Simulation summary

## zinc-blende AlP (F-43m), (110) surface, 9.7 Å film
PW91 results
ionization potential (IP): 5.61 eV

## NbTe4W, 2D slab
PW91 results
work function: 4.90 eV

## trigonal NiCo<sub>2</sub> (0001) (P-3m1), 6.0 Å slab
DFT (r2SCAN) results
magnetic moment: 1.51 Bohr magnetons per atom

## monoclinic Ta<sub>3</sub>Hf<sub>3</sub>BC<sub>5</sub> (Cm), Ti substituting for Ta (Ti<sub>Ta</sub>) (next to 1 B and 5 C), 11.1% Ti doping
DFT (r2SCAN) results
density of electronic states g(E) within roughly 0.4 eV on either side of the Fermi level: 0.235 states/eV per atom

## orthorhombic NiPtGeSi (010) (Pmc2<sub>1</sub>), 18.0 Å slab
DFT (LDA) results
work function: 5.01 eV

## zinc-blende CdSe (F-43m), (110) surface, 11.0 Å film
PBE+D3(BJ) results
calculated band gap: 1.20 eV
lab value: bulk CdSe (sphalerite, F-43m): band gap 1.7 eV (300 K, direct)

## monoclinic ordered Ge<sub>0.75</sub>Si<sub>0.25</sub>O<sub>2</sub> (C2/m), neutral H in an interstitial position (H<sub>i</sub>), simulation box of 36 atoms
DFT (r2SCAN) results
largest displacement magnitude among host-lattice atoms: 0.179 Å

## orthorhombic SnHfO<sub>4</sub> (100) (Cmmm), 16.9 Å slab
optB88-vdW results
ionization potential (IP): 7.66 eV

## rhombohedral Ca<sub>2</sub>N (11-20) (R-3m), 5.3 Å slab
DFT-PBEsol results
work function: 2.43 eV
lab value: Ca2N (R-3m): work function 2.6 eV (plane perpendicular to the anionic electron layer)

## alpha-Ti (P6<sub>3</sub>/mmc), neutral H in an interstitial position (H<sub>i</sub>), simulation box of 36 atoms
DFT-PBE results
density of electronic states g(E) within roughly 0.4 eV on either side of the Fermi level: 1.242 states/eV per atom

## cubic perovskite BaLiF<sub>3</sub>, neutral F self-interstitial (F<sub>i</sub>), pure-element reservoirs, 40-atom supercell
DFT (r2SCAN) results
ΔE<sub>f</sub>: 1.56 eV

## HfZr2Se6 (R-3), sheet, 4 layers
PBE+D3(BJ) results
remark: doubtful: the gap is so narrow that the bands may be inverted
hole effective mass m<sub>h</sub>* harmonically averaged over directions: 0.179 m₀